DFT results

Within r2SCAN+rVV10, a surface Mo atom (bonded to O and 10 Mo, and to O of the adsorbate; 1.1 Å below the adsorbate-free surface's top heavy atom) beside intact adsorbed SiMe3(OMe) on Mo(110) surface with a 1/2 ML (2×1) oxygen overlayer in threefold sites (coverage 0.89 × 10¹⁴ cm⁻²) (remark: at best metastable, as a reacted form is lower) is found to have a bond length Mo-O of 2.06 Å, a shortest bond length Mo-Mo of 2.60 Å, a longest bond length Mo-Mo of 3.23 Å and a bond length Mo-O (to the adsorbate) of 2.47 Å.